DFT results

When a Ti atom (in C9H24N3Ti; bonded to 3 N, and to O of the surface) of the adsorbed product of the step O-H* + Ti(NEtMe)4 → O-Ti(NEtMe)3* + HNEtMe on hydroxylated (001) face of anatase-phase TiO₂ bearing 4.7 terminal OH groups per square nanometer (0.78 nm⁻² coverage) is calculated with r2SCAN ΔSCF on r2SCAN+rVV10 geometries (remark: not checked against measurements; the real surface's full reconstruction is left out; the product may have lower forms; less sure for a transition metal in a compound), the core-level Ti 2p3/2 binding-energy shift (relative to Ti bonded to 4 N in gaseous Ti(NEtMe)4) is 0.43 eV, the initial-state part of the Ti 2p3/2 shift (relative to Ti bonded to 4 N in gaseous Ti(NEtMe)4) is 1.16 eV and the final-state (screening) part of the Ti 2p3/2 shift (relative to Ti bonded to 4 N in gaseous Ti(NEtMe)4) is -0.73 eV.